Q: What does r²SCAN-L give for Sc2SbSe in R-3m (-2.4% biaxial strain parallel to (11-20))?
A: The average DOS within approximately ±0.2 eV of the Fermi level is 0.501 states/eV per atom and the Fermi velocity averaged over the Fermi surface is 4.721 10⁵ m/s.

Task: estimate the DFT (r2SCAN) result for intermetallic NbWMoCo5 in Amm2.
Answer: average DOS within approximately ±0.2 eV of the Fermi level 0.805 states/eV per atom, spin polarisation of the electronic states near the Fermi level 4.03 % and largest local spin magnetic moment μ_spin 1.400 μB

Task: estimate the DFT-PBEsol result for tantalum iridium antimonide (Ta4Ir5Sb5) in I-4.
Answer: orientationally averaged effective hole mass (harmonic average) 0.750 mₑ

Task: estimate the HSE06+D3 result for C10H6S2 in P-1.
Answer: a 5.797 angstrom, cell length b 7.777 angstrom, lattice parameter c 9.578 angstrom, theoretical density 1.507 g/cm3 and mean nearest-neighbor separation 1.220 angstrom

Task: estimate the DFT (r2SCAN) result for Li8ZrSnO8 in Amm2.
Answer: volume 10 Å³ per atom

Q: What does hybrid DFT (HSE06) give for BeCd5Te6 in P3m1 (+1.2% biaxial strain in the (11-20) plane)?
A: The calculated minimum vertical band gap is 1.548 eV.

Task: estimate the HSE06+BSE result for fcc Ar.
Answer: lowest direct exciton binding energy 2.487 eV, EX (lowest bright state) 7.702 eV and n_BSE(589 nm) 1.393
In experiments on it, the exciton binding energy is 2.36 eV (solid, depends on the exciton model applied) and the refractive index is 1.29 (solid, 20 K).

Q: What does hybrid DFT (HSE06) give for GeSe2 in I-42d (at 8 GPa)?
A: The calculated minimum vertical band gap is 1.972 eV and the orientationally averaged effective hole mass (harmonic average) is 0.307 mₑ.
When GeSe2 (P21/c) at ambient pressure is measured, the band gap is 2.5 eV (crystalline).

Q: What does DFT (r2SCAN) give for intermetallic RhAgCu2 in Pmm2?
A: The bulk modulus B0 is 166 GPa.

Q: What does DFT (LDA) give for Co2PdPtNi8 in C2/m (remark: doubtful: it includes the strain energy of another functional's geometry)?
A: The E_f is 0.0 eV per atom.

Q: What does OFR2 give for HfSi3C2Ge2 in P-4m2?
A: The E_f is 0.1 eV per atom.

Task: estimate the DFT-PBEsol result for tin mercury zinc telluride (SnHg2Zn3Te6) in C2.
Answer: calculated bandgap 0.0 eV

Task: estimate the DFT-PBEsol result for manganese tungsten phosphide (MnWP2) in P6_3/mmc.
Answer: a 3.207 angstrom, lattice parameter c 11.82 angstrom, theoretical density 9.486 g/cm3 and mean nearest-neighbor separation 2.333 angstrom

Task: estimate the PBEsol+SOC result for intermetallic FeCo4Cu3 in Pmmm (+3% biaxial strain parallel to (100)).
Answer: average DOS within approximately ±0.2 eV of the Fermi level 0.991 states/eV per atom, largest local spin magnetic moment μ_spin 2.607 μB and max. abs. orbital moment on a single atom 0.095 μB

Q: What does DFT (r2SCAN) give for Cs2TeO2F4 in I4/mmm (remark: doubtful)?
A: The orientationally averaged effective hole mass (harmonic average) is 4.127 mₑ.

Task: estimate the DFT (r2SCAN) result for HgIn2PbI3Cl in P1 (P1 order with 40% unlike pairs).
Answer: E_f -0.7 eV per atom